First-principles data

pristine Ru(0001), reaction HfI4 → HfI3* + I* at a full inhibitor layer of acetic acid (bound by AcOH → C2H3O2* + ½ H2; 7.6 per nm²), less one molecule per cell,, 1.57 nm² cell by rev-vdW-DF2//r2SCAN+rVV10 (remark: not checked against measurements; from a constrained structure, not a true saddle; the top may be a constrained point on the way into the layer) => E$_{TS}$ − E(separated reactants) 0.31 eV, E$_{TS}$(inhibited) − E$_{TS}$(uninhibited), each at its best site 5.24 eV